GGA-PBEsol predicts that monoclinic (P21/c) HfO2 with Ti on 6.25% of the cation sites (clamped to the polar phase's (001) plane at +3% biaxial strain, in its own lowest orientation, one quasi-random Hf30Ti2O64 cell) (remark: not checked against measurements) has a mean static permittivity (at fixed strain) of 19.8, a static permittivity normal to the film (at fixed strain, with its long axis in the film's plane and its twofold axis in the film's plane) of 22.5, a mean optical permittivity of 5.07, a lowest principal static permittivity (at fixed strain) of 16.4, a middle principal static permittivity (at fixed strain) of 20.4 and a highest principal static permittivity (at fixed strain) of 22.6.

RPBE//rev-vdW-DF2 predicts that splitting of RuO(C2H5)F3* into co-products RuOF3* and C2H5* on the (0001) face of ruthenium (remark: this method puts whole depositions too far uphill) has a reaction energy (each species adsorbed separately) of -0.32 eV.